First-principles data

formula & symmetry & functional & result \\
\hline
tetragonal SrAgAu$_2$In & I$\bar{4}$m2 & DFT-r2SCAN & interband ε2 (0.5 eV) 68; interband ε2 (0.75 eV) 50; interband ε2 (1 eV) 33; interband ε2 (1.25 eV) 21; interband ε2 (1.5 eV) 20; interband ε2 (2 eV) 9.8 \\
Mg3Ni4Ga2 & C2/m & DFT-r2SCAN & reflectance (450 nm) 44 %; reflectance (550 nm) 56 %; reflectance (633 nm) 61 %; reflectance (650 nm) 62 % \\
triclinic Ag$_7$IrF$_{12}$ & P$\bar{1}$ & DFT-r2SCAN & mean Bader basin volume (Ag) 17.3 Å³; mean Bader basin volume (Ir) 11.8 Å³; mean Bader basin volume (F) 12.3 Å³ \\
triclinic LiH$_2$C$_5$O$_4$ & P$\bar{1}$ & DFT-r2SCAN & elastic constant (C11) 33.9 GPa; elastic constant (C12) 16.1 GPa; elastic constant (C13) 13.4 GPa; elastic constant (C22) 52.2 GPa; elastic constant (C23) 23.0 GPa; elastic constant (C33) 35.6 GPa \\
Fr3Cl2F & P-3m1 & r2SCAN + SOC & valence spin splitting 0.00 meV; valence spin splitting coefficient α 0.00 eV Å; conduction spin splitting 0.00 meV; conduction spin splitting coefficient α 0.00 eV Å \\
orthorhombic MgCu$_{14}$Si & Amm2 & DFT-r2SCAN & volume 11.8 Å³ per atom \\
monoclinic TaNb$_2$Se$_4$S$_2$ & Cm & r2SCAN+rVV10 & bulk over shear modulus 1.77; longitudinal sound speed 3.64 km/s; transverse sound speed 2.07 km/s; mean sound speed 2.30 km/s; Debye temperature 246 K; minimum lattice thermal conductivity 0.56 W/(m K) \\
orthorhombic Hf$_2$Pd$_3$In & Cmmm & DFT-r2SCAN & mean Bader basin volume (Hf) 13.6 Å³; mean Bader basin volume (Pd) 20.9 Å³; mean Bader basin volume (In) 19.0 Å³ \\